Crystal; Case; Method; Remark; Mixing energy relative to isostructural Ga2TeSe and Ga2TeS sheets [meV/atom]
Ga6Te3Se2S; isolated sheet; LDA; doubtful: it includes the strain energy of another functional's geometry; -2.172
Ga6Te3SeS2; isolated sheet; PBE; doubtful: the cell and its end members may not have kept one structure; -1.688